DFT results

Within HSE06 hybrid DFT, silicon substituting for carbon (next to 6 Cr) in GaCrTaC (space group P-3m1, trigonal) (1 out of 8) (remark: doubtful: the cell isn't fully relaxed) is found to have a density of states N(E) averaged over approximately EF ± 0.4 eV of 0.287 states/eV per atom, a spin polarisation in the vicinity of the Fermi level of 27.28 %, a net spin magnetic moment per cell of 23.95 μ_B and a maximum local spin moment of 3.045 μ_B.